Computed values

Al2NP in P3m1
functional: PET-MAD-S 1.6 (machine-learned potential)
remark: without LO-TO splitting
highest zone-center phonon frequency: 766 cm⁻¹

Hg4MgSe2Te3 in R3m
functional: MACE-MPA-0 (machine-learned potential)
remark: without LO-TO splitting
highest zone-center phonon frequency: 245 cm⁻¹